DFT results

Within rev-vdW-DF2 on r²SCAN+rVV10 geometries, the reaction Si-H + HBr → Si-Br + H2 of one molecule with one Si-H bond in Si-rich a-SiN:H with 13 at.% H (Si52N56H16 model) (at one 1.49 Å bond picked as typical, with the attacked Si bonded to 2 H and 2 N, and the leaving H to 1 Si) (remark: not checked against measurements; the glass is a bond-switching model) is found to have an insertion energy of the intact molecule from the gas phase to a site beside the bond in the empty glass of 1.05 eV. the aqueous cleavage of the Si-O bond of Si(OH)3-OH by H3PO4 with H3O⁺ (3 further explicit waters, etchant at 1 mol/L, its parts already together, associative path) was studied in ωB97M-V/SMD//B3LYP-D4 (remark: this method missed its lab check), where its complexation free energy at 25 °C (reactant complex minus separated reactants) equals 24.3 kJ mol⁻¹, its Gibbs free energy change at 25 °C from the separated reactants to transition state 1 (Si-O bond-forming step) equals 48.9 kJ mol⁻¹, its Gibbs free energy of the intermediate (adduct) relative to the separated reactants at 25 °C equals 35.9 kJ mol⁻¹, its ΔG(isolated reactants → transition state 2) for cleavage of the Si–O bond at 25 °C equals 56.3 kJ mol⁻¹ and its ΔG of the product complex vs. separated reactants (25 °C) equals 23.4 kJ mol⁻¹. An O atom (neighbours Ga at 1.82 Å (which has 4 O), Ga at 1.89 Å (5 O), Ga at 2.00 Å (5 O)) in amorphous Ga-Zn-O with Ga:Zn = 2:1 (defect-free, quenched sample 8, 1 eV broadening, energy scale calibrated to ZnO's measured peak) was studied in r²SCAN with a full core hole (remark: such values missed their lab check; a learned potential made the glass), where its oxygen K-edge XAS onset (0.25 Mb cross-section threshold) equals 532.27 eV, its O K-edge XAS centroid (528–548 eV) equals 539.35 eV, its position of the 1st of 3 absorption peaks at the O K edge equals 534.5 eV, its O K-edge absorption peak energy (2nd of 3 peaks) equals 538.1 eV and its O K-edge absorption peak energy (3rd of 3 peaks) equals 540.8 eV. A Nb-on-Zr substitution (NbZr) in zirconium disilicide in No. 63 (rich limits set by the pure elements or spontaneous vacancies, ignoring other compounds) was studied in PBEsol on r²SCAN geometries (remark: not checked against measurements), where its Nb impurity formation energy in the Zr-rich limit, referenced to bulk Nb equals 0.94 eV and its Nb impurity formation energy in the Si-rich limit, referenced to bulk Nb equals -1.33 eV. A Mo–Al defect pair (MoIn–AlIn) in cubic indium oxide (charge +1, spin 1, on the In site with 6 O at a mean 2.18 Å and the In site with 6 O at a mean 2.19 Å, about C1 symmetry, nucleus: In with 6 O at 2.11 to 2.28 Å, 3.37 Å from the atom with the most spin) was studied in HSE06 hybrid DFT, where its quadrupolar coupling constant CQ of ¹¹⁵In equals -97.4 MHz, its EFG asymmetry (Vxx − Vyy)/Vzz equals 0.87, its ∫(ρ↑ − ρ↓) dV over the atom's Voronoi cell equals 0.005 electrons, its s-projected spin magnetization within the atom's PAW sphere equals 0.005 electrons and its PAW-sphere p spin population of the atom equals 0.002 electrons. Within HISS, Ir on Ti's site in tetragonal SrTiO3 in I4/mcm (net spin 3 μB at charge +2 and 2 μB at charge +1) (remark: depends on the cell's size; may include a distortion of the host itself; this method missed its lab check) is found to have a (+2/+1) thermodynamic transition level above the valence band edge of 1.50 eV and a (+2/+1) thermodynamic transition level below the conduction band edge of 2.56 eV. missing O atom with F added, near the boundary of amorphous Al2O3 on amorphous SiO2 (5.2 Å into the amorphous Al2O3 from interface 1) was studied in HISS (remark: one site in one model; a nearby site is lower; a lower state of another sort isn't counted; includes a wider rearrangement of the stack; a lower structure may be missing; not checked against measurements), where its energy change on passivation, atoms exchanged with F2 molecules, Fermi level at midgap of amorphous Al2O3 (negative if exothermic) equals -5.19 eV and its DFT reaction energy of HF passivation with 1/2 H2 by-product, EF at mid-gap in amorphous Al2O3 (negative values exothermic) equals -2.15 eV. Vacancy-assisted Sb migration in tungsten carbide in No. 187 (on W's site, paired with a vacancy of W) was studied in PBEsol on r²SCAN geometries (remark: not checked against measurements), where its solute–vacancy binding enthalpy at 0 K (positive when the pair is bound) equals 0.74 eV. Within PW6B95-D3(BJ)//ωB97X-D3(BJ), the gas-phase protolysis Pt(CH3)3Cp + HI → Pt(CH3)2CpI + CH4 (remark: the same calculation in ωB97M-V missed its lab check on activation energies; a run didn't converge) is found to have a ΔHTS (298 K, singlet, step 1 of 2, vs. separated reactants) of 86.2 kJ mol⁻¹. near-interface oxygen vacancy in a-Y2O3/a-SiO2 (0.7 Å into the amorphous Y2O3 from interface 1, at a site bonded to 1 Si + 3 Y, Fermi level at the VBM of amorphous Y2O3, against O2 molecules) was studied in HISS (remark: one site in one model; not checked against measurements), where its formation energy of the defect with charge q = 0 equals 6.39 eV. Within rev-vdW-DF2, SiH2I2 adsorbed on Si-terminated CoSi2(111) precovered with 3.4 ethylcyclopentadienyl (EtCp) per nm² (1.49 nm² cell) (remark: the layer has a lower arrangement that the search missed) is found to have an adsorbate net charge from Bader charge analysis of 0.01 e, a work-function difference between the surface with and without the adsorbate of 0.25 eV and a maximum harmonic vibrational wavenumber of the adsorbate of 2219 cm^-1. Within r²SCAN on r²SCAN+rVV10 geometries, a surface Hf atom (bonded to 6 O, and to I of the adsorbate; 1.8 Å below the adsorbate-free surface's top heavy atom; one of 2 alike) beside intact adsorbed SiI4 on hydroxylated monoclinic HfO2(-111), with 2.3 terminal OH and 2.3 bridging OH per nm² (coverage 0.76 per nm²) (remark: partly dissociated, with a bond stretched by over 18%; at best metastable, as a reacted form is lower) is found to have a Bader charge on Hf in the ground state of 2.62 e, an atoms-in-molecules (AIM) charge on Hf with the core vacancy present and its charge counted of 2.73 e and a full span of initial-state Hf 4f7/2 XPS shifts within the set of like atoms (highest − lowest) of 0.12 eV. Within HSE06 hybrid DFT, a vanadium-on-Si substitution paired with a Ge-on-Si substitution in 4H-silicon carbide (4H polytype, charge 0, spin 1/2, on the hexagonal site of Si and the quasi-cubic site of Si, about Cs symmetry, nucleus: Si with 4 C at 1.87 to 1.89 Å, 3.05 Å from the atom with the most spin, mean of 2 alike) (remark: the isotropic part lacks core polarization) is found to have a weakest principal silicon-29 hyperfine coupling of -25.4 MHz, a ²⁹Si hyperfine parameter A2 (principal values ordered by magnitude) of -25.9 MHz and a ²⁹Si principal hyperfine coupling constant of largest magnitude of -30.6 MHz. hydroxylated monoclinic ZrO2(001) (7.5 bridging OH per nm²) with adsorbed MoO2Cl2 (coverage 0.93 per nm², intact) was studied in r²SCAN+rVV10 (remark: partly dissociated, with a bond stretched by over 18%; distant slab atoms move, so it may depend on the cell's size), where its closest bonding distance of adsorbate Cl to surface Zr equals 2.67 Å, its closest bonding distance of adsorbate Mo to surface O equals 1.94 Å, its closest bonding distance of adsorbate O to surface Zr equals 2.32 Å, its largest change in Mo-Cl bond length on adsorption equals 0.447 Å and its largest change in Mo-O bond length on adsorption equals 0.072 Å. the product complex of the gas-phase protolysis Pt(CH2CHCH2)2 + CH3C(O)OH → Pt(CH2CHCH2)(CH3C(O)O) + CH3CHCH2 (singlet) was studied in r²SCAN-D4//ωB97X-D3(BJ) (remark: not checked against measurements), where its H − H(separated reactants) at 298 K equals -63.2 kJ mol⁻¹. Within LAK with a full core hole on r²SCAN geometries, an O atom (neighbours Zn at 1.91 Å (which has 4 O), Zn at 1.97 Å (5 O), Zn at 2.05 Å (5 O), In at 2.06 Å (5 O)) in a-In–Ga–Zn–O with cation ratio In:Ga:Zn = 5:1:6 (defect-free, quenched sample 5, 1 eV broadening, energy scale calibrated to ZnO's measured peak) (remark: not checked against measurements; a learned potential made the glass) is found to have an absolute height of the 1st of 2 peaks in the oxygen K-edge absorption spectrum of 0.90 Mb and a X-ray absorption cross-section σ at the 2nd of 2 O K-edge peaks of 1.01 Mb. Within LAK on r²SCAN geometries, an O atom (bonded to 2 In and 2 Ga at 1.94 to 2.37 Å) in amorphous In-Ga-Zn oxide (In:Ga:Zn = 3:2:1) (defect-free, quenched sample 3) (remark: such values missed their lab check; a learned potential made the glass) is found to have a ¹⁷O quadrupolar coupling constant C_Q of -3.07 MHz. Within r²SCAN on r²SCAN+rVV10 geometries, an La_Hf + V_O complex at the (100)-plane 180° domain wall in Pca2₁ orthorhombic HfO2 (with the tetragonal pattern reversed and the polar layers in register, charge +1, defect at (0, 0, 0) and (-0.25, -0.25, 0.25) of the non-polar parent's cell, 3-fold O site, one defect per 51 Å² of wall, wall moving with oxygen crossing the cation plane) (remark: not checked against measurements) is found to have a ΔE‡ for motion of the undefected domain wall, same area of wall of 0.090 eV. a substitutional silicon defect (Si_C) near the SiO2-on-SiC interface (4H polytype, (11-20) plane) (0.5 Å into the 4H-SiC from interface 1, at a site bonded to 4 Si) was studied in HSE06 hybrid DFT (remark: one site in one model; involves a charge that breaks a bond of the interface's own; this method missed its lab check), where its isotropic hyperfine coupling constant A_iso of the 29Si nucleus with the most spin density, charge state -1 equals -457.4 MHz. A Mo interstitial (Mo_i) in 2H-tungsten diselenide (in the growth that favours it most, with chemical potentials relative to the elements of -0.45 eV for Mo) was studied in r²SCAN+rVV10 with HSE06 band edges (remark: a lower state may be missing; not checked against measurements), where its formation energy (charge -4, Fermi level at VBM) equals 12.10 eV. Within r²SCAN+rVV10, the GaAs(110)-supported Nb_3 cluster (bare support) (unreacted with the surface) (remark: this method missed its lab check; an atom lies within the surface; the two forms lie at unlike depths, so it's no preference of shape; the heaped form may be barely stable, or a saddle; the flat form isn't level) is found to have a ΔE(upright or heaped − flat-lying) of 2.39 eV. Within r2SCAN meta-GGA, the recoil ejection of SiCl from the surface of α-quartz SiO2(0001), initially bare and closed by siloxane bridges, with 0.7 HCl per nm² added (kick along the outward normal to the group SiCl as a whole, which has 3 Si-O bonds to the surface and whose Si lies 1.94 Å below the highest atom, 1.44 nm² cell at 0 K) is found to have a mean length of its Si-O bonds to the surface before the kick of 1.61 Å, a d(Si-Cl) within the group, prior to the kick of 2.01 Å, a Σq_Bader of the group before the kick of 2.43 e, a net Bader charge of the kicked silicon atom prior to recoil of 3.17 e and a mean partial charge from Bader analysis on the oxygen attached to it before momentum transfer of -1.61 e. Within rev-vdW-DF2 on r²SCAN+rVV10 geometries, the reaction Si-OH + CH3OH → Si-OCH3 + H2O of one molecule with one Si-OH bond in amorphous SiO2 network averaging 1/6 OH group per Si atom (model stoichiometry Si36O75H6) (at one 1.61 Å bond picked for a low transition state, with the attacked Si bonded to 4 O, and the leaving O to 1 H and 1 Si at an angle of 120° to the bond) (remark: barely checked against measurements; the glass is a bond-switching model; probably about 0.2 eV too low, to judge by coupled cluster on molecules) is found to have an energy of the transition state with respect to the separated reactants (free molecule and glass) of 0.42 eV and an activation energy Ea from the lowest-energy pre-reaction state at the bond of 0.88 eV. Within RPBE//r²SCAN+rVV10, the reaction TiCl4 → TiCl3* + Cl* (dissociative adsorption) on bare Cu2O(111) (1.24 nm² cell) (remark: not checked against measurements) is found to have a ΔE from the isolated reactants to the product at the lowest-energy site found of -1.54 eV.